Zn5S2SeTe2 (Imm2), (010) surface plane, thickness t = 4.1 Å / PBE / average nearest-neighbor distance 2.400 Å / separation of the film's two opposite outermost atomic planes 3.465 Å / closest atom–atom distance 2.257 Å
GdCl3 (P63/m), (0001) surface, 4.0 Å film / PBEsol / average nearest-neighbor distance 2.687 Å / separation of the film's two opposite outermost atomic planes 2.990 Å / closest atom–atom distance 2.687 Å
MoNi4 (I4/m), (110) surface plane, thickness t = 12.2 Å / PBE / average nearest-neighbor distance 2.496 Å / separation of the film's two opposite outermost atomic planes 11.12 Å / closest atom–atom distance 2.468 Å
tetragonal WO3 (P4/ncc), (100) surface, 13.2 Å film / PBEsol / average nearest-neighbor distance 1.793 Å / separation of the film's two opposite outermost atomic planes 13.17 Å / closest atom–atom distance 1.700 Å
Cd2SSe (Pmc21), (010) surface plane, thickness t = 21.9 Å / PBEsol / average nearest-neighbor distance 2.547 Å / separation of the film's two opposite outermost atomic planes 19.97 Å / closest atom–atom distance 2.509 Å
HfZrO4 (Pc), (010) surface, 15.7 Å film / PBEsol / average nearest-neighbor distance 2.023 Å / separation of the film's two opposite outermost atomic planes 15.24 Å / closest atom–atom distance 1.977 Å
Zr2TaC2N (I4/mmm), (001) surface plane, thickness t = 20.5 Å / r²SCAN / average nearest-neighbor distance 2.206 Å / separation of the film's two opposite outermost atomic planes 18.11 Å / closest atom–atom distance 2.132 Å
NiAl, (110)-oriented slab, around 14 angstroms thick, outermost aluminum swapped out for germanium / PBEsol / average nearest-neighbor distance 2.463 Å / thickness excluding van der Waals radii 12.34 Å / separation between a replacement atom and the closest atom in the rest of the thin film 2.484 Å
HfSnO4 (P21/c), (010) surface plane, thickness t = 9.6 Å / PBEsol / average nearest-neighbor distance 2.011 Å / separation of the film's two opposite outermost atomic planes 9.228 Å / closest atom–atom distance 1.969 Å
Ga3PAsSb (Imm2), (010) surface plane, thickness t = 4.1 Å / PBEsol / average nearest-neighbor distance 2.391 Å / separation of the film's two opposite outermost atomic planes 4.319 Å / closest atom–atom distance 2.276 Å
chalcopyrite MgSiAs2 (I-42d), (110) surface, 6.3 Å film / r²SCAN / average nearest-neighbor distance 2.376 Å / separation of the film's two opposite outermost atomic planes 4.963 Å / closest atom–atom distance 2.224 Å
ZrTiSi2 (Pmc21), (010) surface plane, thickness t = 15.4 Å / PBEsol / average nearest-neighbor distance 2.515 Å / separation of the film's two opposite outermost atomic planes 14.39 Å / closest atom–atom distance 2.376 Å
hexagonal Na3Bi (P63/mmc), (10-10) surface plane, thickness t = 4.7 Å / PBEsol / average nearest-neighbor distance 2.911 Å / separation of the film's two opposite outermost atomic planes 3.115 Å / closest atom–atom distance 2.839 Å
Li2IrGa (F-43m), (110) surface plane, thickness t = 4.2 Å / PBEsol / average nearest-neighbor distance 2.501 Å / separation of the film's two opposite outermost atomic planes 3.010 Å / closest atom–atom distance 2.412 Å
TiTaSi4 (Amm2), (010) surface plane, thickness t = 7.1 Å / PBEsol / average nearest-neighbor distance 2.468 Å / separation of the film's two opposite outermost atomic planes 5.809 Å / closest atom–atom distance 2.369 Å
β-tin Si (I41/amd), (110) surface, 16.9 Å film / PBEsol / average nearest-neighbor distance 2.456 Å / separation of the film's two opposite outermost atomic planes 15.18 Å / closest atom–atom distance 2.424 Å
CoAuC2Se2 (Pc), (010) surface plane, thickness t = 16.9 Å / PBE / average nearest-neighbor distance 1.965 Å / separation of the film's two opposite outermost atomic planes 15.58 Å / closest atom–atom distance 1.850 Å
ZrCuSn2 (P4/nmm), (100) surface, 8.3 Å film / PBEsol / average nearest-neighbor distance 2.744 Å / separation of the film's two opposite outermost atomic planes 6.704 Å / closest atom–atom distance 2.572 Å
MgZnO2, (001) film, about 9 Å thick ({100} on the underlying cubic axes), with Cu for the outermost Zn / PBE / average nearest-neighbor distance 2.117 Å / thickness excluding van der Waals radii 6.599 Å / separation between a replacement atom and the closest atom in the rest of the thin film 2.142 Å
LuAl3 (P63/mmc), (0001) surface, 9.2 Å film / r²SCAN / average nearest-neighbor distance 2.820 Å / separation of the film's two opposite outermost atomic planes 6.982 Å / closest atom–atom distance 2.710 Å
delafossite PdCoO2, (11-20) surface plane, thickness t = 7.2 Å / PBE / average nearest-neighbor distance 1.901 Å / separation of the film's two opposite outermost atomic planes 5.684 Å / closest atom–atom distance 1.849 Å
CsMn2P2 (I4/mmm), (101) surface plane, thickness t = 7.4 Å / PBE / average nearest-neighbor distance 2.514 Å / separation of the film's two opposite outermost atomic planes 6.130 Å / closest atom–atom distance 2.215 Å
CsCl-type AgY, (110) surface plane, thickness t = 15.2 Å / r²SCAN / average nearest-neighbor distance 3.048 Å / separation of the film's two opposite outermost atomic planes 12.81 Å / closest atom–atom distance 2.999 Å
TaMo (Cmmm), (010) surface plane, thickness t = 7.0 Å / PBE / average nearest-neighbor distance 2.754 Å / separation of the film's two opposite outermost atomic planes 4.684 Å / closest atom–atom distance 2.742 Å
CdSe (Fm-3m), (001) surface, 8.5 Å film / PBEsol / average nearest-neighbor distance 2.764 Å / separation of the film's two opposite outermost atomic planes 5.707 Å / closest atom–atom distance 2.715 Å
HfTiO4 (I41md), (110) surface plane, thickness t = 4.7 Å / PBEsol / average nearest-neighbor distance 1.861 Å / separation of the film's two opposite outermost atomic planes 4.189 Å / closest atom–atom distance 1.815 Å
NaTaO3 (Cmcm), (100) surface plane, thickness t = 7.2 Å / PBE / average nearest-neighbor distance 1.980 Å / separation of the film's two opposite outermost atomic planes 6.479 Å / closest atom–atom distance 1.833 Å
NbPSe (Immm), (001) surface plane, thickness t = 18.6 Å / PBEsol / average nearest-neighbor distance 2.506 Å / separation of the film's two opposite outermost atomic planes 17.35 Å / closest atom–atom distance 2.273 Å
PTaC2 (R3m), (11-20) surface plane, thickness t = 15.2 Å / PBEsol (remark: doubtful: the cells may differ in a second way, such as a distortion that only some of them made, so their differences needn't come from the stated change) / average nearest-neighbor distance 1.858 Å / closest atom–atom distance 1.738 Å
Al3B2P2As3 (R3m), (11-20) surface plane, thickness t = 7.5 Å / PBE / average nearest-neighbor distance 2.164 Å / separation of the film's two opposite outermost atomic planes 6.551 Å / closest atom–atom distance 1.915 Å
naquite (FeSi), (001) surface plane, thickness t = 20.0 Å / r²SCAN (remark: doubtful) / average nearest-neighbor distance 2.262 Å / separation of the film's two opposite outermost atomic planes 18.39 Å / closest atom–atom distance 2.251 Å
face-centered cubic Ir, (110) surface plane, thickness t = 4.1 Å / r²SCAN / average nearest-neighbor distance 2.554 Å / separation of the film's two opposite outermost atomic planes 2.496 Å / closest atom–atom distance 2.496 Å